Computed values

formula & symmetry & system & theory & nearest-neighbour Rh–Se distance, charge state +1 [Å] & Δr(Rh) from the lattice site, q = +1 [Å] & nearest-neighbour Rh–Se distance, charge state 0 [Å] & Δr(Rh) from the lattice site, q = 0 [Å] & nearest-neighbour Rh–Se distance, charge state -1 [Å] & Δr(Rh) from the lattice site, q = -1 [Å] \\
\hline
MgZn7Se8 & F-43m & Rh on Zn's site, an ordered alloy, on the 4b site with 4 Se neighbours at a mean 2.47 Å & DD-RSH-CAM & 2.42 & 0.04 & 2.50 & 0.02 & 2.53 & 0.20 \\